Y₂ScZn (P4mm, #99), (110) slab, 7.3-Å-thick slab / HISS / computed electronic band gap: 0.00 eV
Al3Ga3N2P3As (Cm) / hybrid DFT (HSE06) / computed electronic band gap: 0.97 eV
zinc metasilicate (ZnSiO₃) (Pnc2, #30), (010) slab, 7.2-Å-thick slab / HISS / computed electronic band gap: 5.63 eV
Ta8CuAuAlGa (P422) / DFT (r2SCAN) / computed electronic band gap: 0.00 eV
MgAg2GeS4 (I-4), (100) surface, 14.1 Å film / DFT (r2SCAN) / computed electronic band gap: 1.57 eV
SrS3 (P-421m), (100) surface, 13.3 Å film / hybrid DFT (HSE06) / computed electronic band gap: 2.45 eV
Ir₅Pt (P4/mmm, #123) / N12 / computed electronic band gap: 0.00 eV
HfNH (F-43m), (110) surface, 8.7 Å film / sX-LDA / computed electronic band gap: 2.05 eV
Mg₃Ir₂PdIn₃, (10-10) film, approximately 13 Å thick, indexed in the ordered unit cell, with Al on the outermost In sites / DFT (PBEsol) / computed electronic band gap: 0.00 eV
ordered In₀.₆₂₅Ga₀.₃₇₅Te₀.₂₅Se₀.₇₅ (Cm, #8), sheet, 2-layer / HSE12s+SOC / computed electronic band gap: 1.80 eV
Rb₂KRhCl₆ (P3̄m1, #164) / hybrid DFT (HSE06) / computed electronic band gap: 3.64 eV
CsHO (Cmc2₁, #36) / hybrid DFT (HSE06) / computed electronic band gap: 5.26 eV